First-principles data

rhombohedral Co3MnO8 in R-3m
functional: r2SCAN+U+rVV10
Co 3d orbital occupancy per atom: 6.9
VBM-referenced center of mass of the occupied Co 3d partial DOS: -3.55 eV
Mn 3d orbital occupancy per atom: 4.8
VBM-referenced center of mass of the occupied Mn 3d partial DOS: -3.79 eV
O 2p orbital occupancy per atom: 4.8
VBM-referenced center of mass of the occupied O 2p partial DOS: -2.96 eV

orthorhombic Ti3VO8 in C222
functional: r2SCAN+U
μ0M: 0.085 T

Cs2ThBrCl5 in I4mm
functional: r2SCAN+rVV10
average Cs Bader charge: 0.88 e
average Th Bader charge: 2.55 e
average Br Bader charge: -0.69 e
average Cl Bader charge: -0.73 e

monoclinic Ce2UNpN6 in P21/c
functional: r2SCAN meta-GGA
mean Ce Bader volume: 17.9 Å^3
mean U Bader volume: 14.8 Å^3
mean Np Bader volume: 14.6 Å^3
mean N Bader volume: 13.6 Å^3

CuAg4Zn5 in P4/mmm
functional: r2SCAN meta-GGA
reflectance dip wavelength: 410 nm
reflectance at the dip: 56 %

tetragonal ordered LiHf0.5Ti0.5RhGe in P-4m2
functional: r2SCAN meta-GGA
electron density-of-states effective mass: 0.95 m₀
conduction-band effective DOS at 300 K: 2.3e+19 cm^-3
spacing of the two lowest CBs: 0.17 eV
mh*: 0.97 m₀
mh* (DOS): 2.0 m₀
valence band effective density of states Nv at 300 K: 6.9e+19 cm^-3

hexagonal La2Pd2GeBi in P-6m2
functional: r2SCAN meta-GGA
width of the hyperbolic region: 0.00 eV
interband ε2 averaged over 800–2500 nm: 24

triclinic C10H14B2CdCl4N2O4 in P-1
functional: r2SCAN+rVV10
volume per atom: 10.9 A^3/atom

Ba4IrSn in C2/c
functional: r2SCAN meta-GGA
DOS at EF with SOC: 0.43 per eV per atom

rhombohedral BiCm3Sn4O14 in R-3m
functional: r2SCAN meta-GGA
volume per atom: 13.5 A^3/atom

orthorhombic Zr2NiAs in Amm2
functional: r2SCAN meta-GGA
interband ε2 averaged over 800–2500 nm: 29

trigonal PbInPuCl6 in P-31c
functional: r2SCAN+U
heat of formation: -1.73 eV/atom

hexagonal TaCoRh in P63/mmc
functional: r2SCAN meta-GGA
abs(m_spin) on Co (SOC): 0.90 μ_B

monoclinic KNiOs2O8 in C2/m
functional: r2SCAN+U
volume per atom: 13.7 A^3/atom

monoclinic CaCoC in P21/c
functional: r2SCAN meta-GGA
reflectance (λ = 450 nm): 44 %
reflectance (λ = 550 nm): 44 %
reflectance (λ = 633 nm): 44 %
reflectance (λ = 650 nm): 43 %

Ca6In2O in Fm-3m
functional: r2SCAN meta-GGA
unscreened plasma energy of the conduction electrons: 2.84 eV
lowest plasmon frequency: 8.85 eV
quasi-static Q_LSPR (−ε1/ε2) at 633 nm: 0.20
αs (opaque sample): 53 %
visible light transmittance of a 10 nm film: 34 %
interband ε2 averaged over 800–2500 nm: 7.5